formula & space group & case & theory & remark & result \\
\hline
KRbCrH₅ & Pmmm, #47 & - & r2SCAN+rVV10 & not the ground state & E_f -0.25 eV atom⁻¹ \\
Al₂Sn₄O₁₁ & P1̄, #2 & - & GGA-PBEsol & doubtful: it includes the strain energy of another functional's geometry & E_f -1.85 eV atom⁻¹ \\
YRhZn & Cmcm, #63 & - & GGA-PBEsol & - & E_f -0.68 eV atom⁻¹ \\
AcSCl & F4̄3m, #216 & -1% (111) biaxial strain & HSE12 & - & calculated direct band gap 5.159 eV; strain energy per atom 1.445 meV atom⁻¹; half-trace of the in-plane stress tensor (compression negative) -0.784 GPa \\
AgCu₂AsTe₄ & I4̄2m, #121 & +0.8% (001) biaxial strain & PET-OMAD-S (machine-learned potential) & - & lowest optical phonon frequency at Γ (imaginary shown as negative) 32.02 cm⁻¹ \\
Ti₂ZrNi₄Sb₄ & I4̄2m, #121 & applied [100]–[001] shear of +3% & EV93 & - & calculated direct band gap 1.030 eV \\
NaIn3P2Te2 & P-4m2 & -1% biaxial strain in the (001) plane & HISS & without LO-TO splitting & highest-frequency Γ mode without LO–TO splitting 334 cm⁻¹ \\
magnesium germanium nitride & I4̄2d, #122 & - & HSE & - & conduction-band effective mass 0.25 m_0 \\
TaSi₂C₃ & P3m1, #156 & -1% uniaxial strain parallel to [0001] & r²SCAN & - & D(E) averaged from about 0.2 eV below to about 0.2 eV above EF 0.335 states/eV per atom; strain energy per atom 1.478 meV atom⁻¹; uniaxial stress (tension positive) -4.162 GPa \\
RhIn₂ & Fm3̄m, #225 & - & r²SCAN & - & average Fermi velocity 8.927 10⁵ m/s; Voigt–Reuss–Hill shear modulus 31.61 GPa; polycrystalline Young's modulus (Hill) 86.31 GPa; ħω_p (directional average) 7.263 eV; orientationally averaged ρλ figure of merit 8.994 10⁻¹⁶ Ω m²; Hill-averaged Poisson ratio 0.365 \\
Al₃GaSb₂Bi₂ & Fmm2, #42 & - & GGA-PBEsol & without LO-TO splitting & highest-frequency Γ mode without LO–TO splitting 313 cm⁻¹ \\
LaPdGa₃ & I4mm, #107 & - & HSE & - & V/N 20.1 A^3/atom \\
Mg₄Rh₃Ir & R3̄m, #166 & - & HSE & - & D(E) averaged from about 0.2 eV below to about 0.2 eV above EF 0.378 states/eV per atom \\
LaTaSbO & P4/nmm, #129 & - & MACE-MPA-0 (machine-learned potential) & - & E_f -1.69 eV atom⁻¹ \\
Ni₂VPO₇ & Cm, #8 & - & HSE & - & total magnetic moment per atom 0.36 Bohr magnetons per atom \\
Ba₃InN & Pm3̄m, #221 & - & GGA-PBEsol & - & D(E) averaged from about 0.4 eV below to about 0.4 eV above EF 1.204 states/eV per atom; highest zone-center phonon frequency of the computed cell 290.9 cm⁻¹ \\
PtCu₂Al₂ & Cm, #8 & - & r2SCAN+rVV10+SOC & - & D(E) averaged from about 0.2 eV below to about 0.2 eV above EF 0.252 states/eV per atom \\
La₂Ni₄AsPN₂ & Amm2, #38 & - & PBEsol+DMFT & - & largest persistent d-electron local moment in the paramagnet 0.115 μB; maximum equal-time d-shell moment 1.060 μB; QP mass enhancement 1.390 \\
TaNb₂Te₆H₃ & Cm, #8 & - & r2SCAN+D3(BJ) & doubtful & harmonic mean of the directional hole effective masses 0.451 m_0 \\
Li2AgBiBr6 & R3 & - & HSE & - & calculated E_gap 3.61 eV \\
TaZnGaGe & I4̄m2, #119 & - & PBEsol+SOC & - & D(E) averaged from about 0.2 eV below to about 0.2 eV above EF 0.407 states/eV per atom; average Fermi velocity 4.192 10⁵ m/s \\
NaLi2Ce3S6 & C2/m & - & GGA-PBEsol & - & mean Na–neighbor distance (6 nearest neighbors) 2.837 Å; mean Li–neighbor distance (6 nearest neighbors) 2.783 Å \\
Ta₂WAl₃ & R3̄m, #166 & - & GGA-PBEsol & - & lowest optical phonon frequency at Γ (imaginary shown as negative) 79.65 cm⁻¹; phonon contribution to the basal-plane electrical resistivity at 300 K 83.21 uOhm cm; phonon resistivity ρph parallel to c at T = 300 K 79.53 uOhm cm; EPC constant λ 1.112; conduction-electron mean free path at 300 K 1.940 nm \\
In5Ga2P5As2 & R3m & -0.75% biaxial strain in the (0001) plane & r2SCAN+D3(BJ)-ATM & - & calculated E_gap 0.59 eV \\